Calculated properties

Q: What does r²SCAN + Landauer transport give for Ag at the Σ3(111)[1-10] coherent twin boundary in fcc Rh (substitutional at Rh site, 1.33 solute atoms/nm²) (remark: this method missed its lab check on pure metals' clean boundaries; may not be converged)?
A: The specific resistance added to the clean boundary's is 0.0568 fΩ m², the specific resistance is 0.131 fΩ m², the mean electron reflection probability is 22.4 % and the Landauer conductance per area is 1.718 ×10¹⁵ S/m².

Q: What does PBEsol + Landauer transport give for the hcp Ru (21-31) twin grain boundary with Ag solute atoms (substitutional at Ru site, 1.07 solute atoms/nm²) (remark: the same calculation in r2SCAN missed its lab check on pure metals' clean boundaries; may not be converged)?
A: The specific resistance added to the clean boundary's is 0.041 fΩ m², the specific resistance is 0.808 fΩ m², the mean electron reflection probability is 55.0 % and the Landauer conductance per area is 0.6802 ×10¹⁵ S/m².

Q: What does PBEsol + Landauer transport give for Zn at the Σ19 (116)[1-10] symmetric tilt grain boundary in bcc Mo (substituting for Mo, 1.63 solute atoms per nm²) (remark: the same calculation in r2SCAN missed its lab check on pure metals' clean boundaries; may not be converged)?
A: The specific resistance added to the clean boundary's is 0.022 fΩ m², the specific resistance is 0.842 fΩ m², the mean electron reflection probability is 51.7 % and the Landauer conductance per area is 0.6141 ×10¹⁵ S/m².

Q: What does LAK + Landauer transport give for Ni solute at the fcc Cu Σ7 (321)[-111] STGB (substitutional at Cu site, 1.05 solute atoms/nm²) (remark: the same calculation in r2SCAN missed its lab check on pure metals' clean boundaries; the solute hardly binds there; the solute's site lies off the boundary plane; may not be converged)?
A: The specific resistance added to the clean boundary's is 0.012 fΩ m², the specific resistance is 0.174 fΩ m², the mean electron reflection probability is 16.6 % and the Landauer conductance per area is 0.9525 ×10¹⁵ S/m².